DFT results

compound  case  theory  remark  ¹⁷O quadrupole coupling constant (C_Q) [MHz]  electric-field-gradient (EFG) asymmetry η
InGaZnO4 (amorphous)  O atom (bonded to 2 In and 1 Ga; 3.79 Å from the defect) at an O vacancy holding two H (charge +2; as one H on metal and a hydroxyl; the missing O was bonded to 3 In; nearest metals In at 2.0 Å, In at 2.1 Å, In at 2.3 Å, Zn at 3.1 Å and In at 3.2 Å)  r2SCAN  such values missed their lab check; a learned potential made the glass  5.89  0.36